Computed values

compound, symmetry, method, remark, highest optical phonon frequency at Γ [1/cm]
monoclinic Pb3SnGe4Te8, "Cm, #8", r²SCAN+rVV10, without LO-TO splitting, 151